DFT results

cubic NbLiO₃; PBE (remark: doubtful); directionally averaged hole effective mass (harmonic mean): 1.669 m₀
TaInSr₂O₆ (Fm-3m, cubic); mBJ; directionally averaged hole effective mass (harmonic mean): 1.520 m₀
Mg₄As₂O₉ (P-3c1, trigonal), -2.4% isotropic strain within the (0001) plane; PBE (remark: doubtful); directionally averaged hole effective mass (harmonic mean): 3.261 m₀
willemite-II Si3N4 (I-43d), +0.8% uniaxial strain along [001]; PBE (remark: doubtful); directionally averaged hole effective mass (harmonic mean): 1.371 m₀
AlB₃N₄ (P-4m2, tetragonal), (110) plane strained biaxially by +3%, remaining dimensions unchanged; LDA; directionally averaged hole effective mass (harmonic mean): 0.777 m₀; strain energy: 28.65 meV/atom; direction-averaged in-plane stress σ_ip (positive for tension): 21.70 GPa
MoWS₄ (P-6m2, hexagonal), +0.5% isotropic strain within the (0001) plane; r2SCAN+rVV10; directionally averaged hole effective mass (harmonic mean): 0.686 m₀; strain energy: 0.833 meV/atom; direction-averaged in-plane stress σ_ip (positive for tension): 1.468 GPa
Zn4GeSiO8 (I-4); PBE; directionally averaged hole effective mass (harmonic mean): 2.802 m₀
Mn₂PI (Cm, monoclinic), -3% uniaxial strain parallel to [100]; PBE (remark: doubtful); directionally averaged hole effective mass (harmonic mean): 0.470 m₀
W₂TeO₉ (Cmmm, orthorhombic), strained +4.5% in shear between [100] and [001]; SCAN (remark: doubtful); directionally averaged hole effective mass (harmonic mean): 1.742 m₀
Ti₂SrBaO₆ (P4/mmm, tetragonal), lattice parameters set to BaSrHf₂O₆ values; r2SCAN (remark: doubtful); directionally averaged hole effective mass (harmonic mean): 1.321 m₀
ZnSnO₂ (P4mm, tetragonal); PBE+D3(BJ) (remark: doubtful); directionally averaged hole effective mass (harmonic mean): 1.109 m₀
GeSb2Te4, sheet; PBEsol; directionally averaged hole effective mass (harmonic mean): 0.225 m₀; average two-dimensional elastic modulus E_2D: 89.18 N/m
Ge4SSe2Te (Pm), +1.2% uniaxial strain along [100]; rev-vdW-DF2; directionally averaged hole effective mass (harmonic mean): 0.721 m₀; strain energy: 0.216 meV/atom; uniaxial tensile stress (negative in compression): 0.228 GPa
ScYLa₂O₆ (P3m1, trigonal); PBEsol; directionally averaged hole effective mass (harmonic mean): 2.843 m₀
Sn₂GeSi₃N₈ (Pm, monoclinic); GLLB-SC (remark: doubtful); directionally averaged hole effective mass (harmonic mean): 1.974 m₀
InScN₂ (I4₁/amd, tetragonal); PBEsol; directionally averaged hole effective mass (harmonic mean): 0.546 m₀
ZrSiC₂ (R3m, rhombohedral), +1.6% uniaxial strain parallel to [0001]; rSCAN; directionally averaged hole effective mass (harmonic mean): 0.770 m₀
Cd₂BaP₂ (P-3m1, trigonal), +1% isotropic strain within the (11-20) plane; r2SCAN; directionally averaged hole effective mass (harmonic mean): 0.190 m₀
La2YLuO6 (P3m1); PBE (remark: doubtful); directionally averaged hole effective mass (harmonic mean): 1.211 m₀
GaVC2 (R3m); AM05; directionally averaged hole effective mass (harmonic mean): 0.842 m₀
SnHfSr₂O₆ (I4/m, tetragonal); r2SCAN (remark: doubtful); directionally averaged hole effective mass (harmonic mean): 1.950 m₀
SnSiO₄ (P2₁, monoclinic), under an applied pressure of 3 GPa; PBE; directionally averaged hole effective mass (harmonic mean): 4.535 m₀
Al₁₂As₉SbP₂ (Pm, monoclinic), +1.2% isotropic strain within the (010) plane; PBE; directionally averaged hole effective mass (harmonic mean): 0.250 m₀; strain energy: 3.001 meV/atom; direction-averaged in-plane stress σ_ip (positive for tension): 1.683 GPa
ZnCd₂MgTe₄ (Cm, monoclinic); GLLB-SC; directionally averaged hole effective mass (harmonic mean): 0.276 m₀